Computed values

- amorphous InGaZnO4 of low density (5.53 g/cm³), O atom (neighbours Zn at 1.95 Å (which has 3 O), Zn at 1.95 Å (4 O), In at 2.08 Å (5 O); 3.38 Å from the defect) at an O vacancy (charge 0; the missing O was bonded to 1 In, 1 Ga and 2 Zn; nearest metals In at 1.9 Å, Zn at 2.0 Å, Zn at 2.2 Å, Ga at 2.3 Å and Zn at 3.6 Å): LAK ΔSCF on r2SCAN geometries (remark: not checked against measurements; a learned potential made the glass) EB(O 1s) − ⟨EB(O 1s, defect-free film)⟩ -0.92 eV
- a-SiO2 with an OH site density of 4.1 sites/nm², reaction O-H* + Hf(NMe2)4 → O-Hf(NMe2)3* + HNMe2 (Hf(NMe2)4 = tetrakis(dimethylamido)hafnium) at a full inhibitor layer of trimethoxy(propyl)silane (bound by Si(nPr)(OMe)3 + H* → SiC5H13O2* + CH4O; 2.8 per nm²), at a gas pressure of 10 Pa, in a 1.45 nm² simulation cell: transition-state theory on HSE06-D3(BJ)//r2SCAN+rVV10 (remark: not checked against measurements; from a constrained structure, not a true saddle; one patch of a glass that a learned potential made; the slab has a lower form; with estimated vibrations) log₁₀ of the net reaction rate per surface site (s⁻¹) at 150 °C, side reactions ignored -29.7, log₁₀ of the net reaction rate per surface site (s⁻¹) at 250 °C, side reactions ignored -25.1, log₁₀ of the net reaction rate per surface site (s⁻¹) at 350 °C, side reactions ignored -21.9
- isolated slab with 6 metal-atom layers built from bulk ferroelectric Pca21 HfO2 in the (001) orientation, P ∥ c, NH2⁻(ads) on the P+ face and H⁺(ads) on the P− face, 1 of each per 26 Å² cell: r2SCAN+rVV10 (remark: not checked against measurements) average bond length d_avg in cation layer 1 counted from the face on the positive side of the polarization 2.078 Å, average bond length d_avg in cation layer 2 counted from the face on the positive side of the polarization 2.135 Å, average bond length d_avg in cation layer 3 counted from the face on the positive side of the polarization 2.132 Å, average bond length d_avg in cation layer 4 counted from the face on the positive side of the polarization 2.132 Å, average bond length d_avg in cation layer 5 counted from the face on the positive side of the polarization 2.132 Å, average bond length d_avg in cation layer 6 counted from the face on the positive side of the polarization 2.095 Å
- hcp Ru(10-10) / 6.9 F atoms nm⁻² / hcp Ru(10-10), stack given from the bottom upwards, close-packed rows aligned: DFT-r2SCAN (remark: an idealized interface; a lower structure may exist) mean net Bader charge on interlayer F -0.67 e, smallest distance between an fluorine atom and any ruthenium atom 2.06 Å